Computed values

Task: estimate the HSE06 on r2SCAN geometries result for an O atom (bonded to 3 Ga; 2.79 Å from the defect) at an O vacancy (charge +2; the missing O was bonded to 2 Ga and 1 Zn; nearest metals Ga at 2.5 Å, Ga at 2.9 Å, Zn at 3.0 Å, Ga at 3.6 Å and In at 3.8 Å) in low-density a-InGaZnO$_4$ (ρ = 4.75 g/cm³) (remark: such values missed their lab check; a learned potential made the glass).
Answer: oxygen-17 quadrupolar coupling C_Q 5.01 MHz